crystal & space group & case & method & remark & result & measured \\
\hline
Co6MoAl & P-6m2 & +1.6% (11-20) biaxial strain, out-of-plane dimension fixed & GGA-PBE & - & density of states within about 0.2 eV of the Fermi energy 1.153 states/eV per atom; spin polarisation in the vicinity of the Fermi level -64.90 %; maximum local spin moment 1.079 μB; mean biaxial stress (tension positive) 7.394 GPa & - \\
Cu5AgPt2 & Cmmm & biaxially strained by -0.75% in the (010) plane & GGA-PBEsol & doubtful & density of states within about 0.2 eV of the Fermi energy 0.380 states/eV per atom & - \\
CuCo2Ru & Imm2 & - & GGA-PBE & - & density of states within about 0.2 eV of the Fermi energy 1.227 states/eV per atom; average Fermi velocity 2.211 10⁵ m/s; spin polarisation in the vicinity of the Fermi level -11.10 %; maximum local spin moment 1.418 μB & - \\
4H-Ag & P63/mmc & +6.75% shear strain between [1-100] and [0001] & RPBE+D3 & - & density of states within about 0.2 eV of the Fermi energy 0.274 states/eV per atom & - \\
CsCl-type CoTi & - & - & vdW-DF-cx & - & density of states within about 0.2 eV of the Fermi energy 1.154 states/eV per atom; average Fermi velocity 3.227 10⁵ m/s; spin polarisation in the vicinity of the Fermi level 8.54 %; maximum local spin moment 0.677 μB & - \\
Pd6FeMn & P4/mmm & - & vdW-DF & - & density of states within about 0.2 eV of the Fermi energy 0.677 states/eV per atom; spin polarisation in the vicinity of the Fermi level -25.09 %; maximum local spin moment 3.811 μB & - \\
AgCu2Al & F-43m & - & LDA (VWN) & - & density of states within about 0.2 eV of the Fermi energy 0.272 states/eV per atom; average Fermi velocity 12.40 10⁵ m/s & - \\
hcp Au & P63/mmc & +1.6% biaxial strain in the (11-20) plane & LDA & - & density of states within about 0.2 eV of the Fermi energy 0.309 states/eV per atom; average Fermi velocity 12.64 10⁵ m/s & - \\
AlAuMn2 & Pmmm & biaxially strained by +0.75% in the (001) plane & GGA-PBE & - & density of states within about 0.2 eV of the Fermi energy 0.721 states/eV per atom; average Fermi velocity 3.292 10⁵ m/s; spin polarisation in the vicinity of the Fermi level -48.71 %; maximum local spin moment 3.336 μB & - \\
MoTa & Cmmm & strained +2.4% in shear between [100] and [010] & LDA & - & density of states within about 0.2 eV of the Fermi energy 0.639 states/eV per atom; average Fermi velocity 7.245 10⁵ m/s; E_strain 1.619 meV atom⁻¹; shear stress 1.347 GPa & - \\
Bi2Pd4ZrCa & R-3m & at 4 GPa & GGA-PBEsol & - & density of states within about 0.2 eV of the Fermi energy 0.262 states/eV per atom & - \\
InLi & Pm-3m & - & GGA-PBE & doubtful & density of states within about 0.2 eV of the Fermi energy 0.316 states/eV per atom; average Fermi velocity 12.18 10⁵ m/s & - \\
Cu & Fm-3m & - & GGA-PBEsol & - & density of states within about 0.2 eV of the Fermi energy 0.296 states/eV per atom; average Fermi velocity 10.97 10⁵ m/s; Voigt–Reuss–Hill shear modulus 59.18 GPa; polycrystalline Young's modulus (Hill) 158.7 GPa; elastic modulus C11 206.3 GPa; elastic modulus C12 146.0 GPa & shear modulus = 46 GPa (fcc), Young's modulus = 120 GPa (fcc), C11 = 176.2 GPa (0 K, adiabatic), C12 = 123 GPa (fcc, single crystal, 298 K) \\
Hf2ZrNbN4 & Cmmm & -4.5% uniaxial strain along [001] & GGA-PBE & - & density of states within about 0.2 eV of the Fermi energy 0.344 states/eV per atom & - \\
ScAuSTe & R3m & - & LDA & doubtful & density of states within about 0.2 eV of the Fermi energy 0.059 states/eV per atom & - \\
Pt4SiGe3 & Pm & in the Ni4SiGe3 lattice & GGA-PBE & - & density of states within about 0.2 eV of the Fermi energy 0.211 states/eV per atom & - \\